Computed values

Within rev-vdW-DF2, decomposition of adsorbed Mo(CO)6 to adsorbed Mo(CO)5 and adsorbed CO on Mo(321) with 10.8 preadsorbed O atoms per nm² (lateral cell area: 1.67 nm²) (remark: this method missed its lab check on clean surfaces' barriers; the layer rearranges into a higher form than its reference, and a lower one may exist; the clean surface was searched harder than the layer; it binds differently on the clean surface) is found to have an energy of the transition state less that on the clean surface, both relative to the gas of 5.04 eV.
the reaction CH3CH(CH3)OH* → CH3CH(CH3)O* + H* on Ir(111) precovered with 7.8 CO per nm² (1.03 nm² cell) was studied in RPBE//rev-vdW-DF2 (remark: the layer rearranges into a higher form than its reference, and a lower one may exist), where its energy of the transition state less that on the clean surface, both relative to the gas equals 1.05 eV.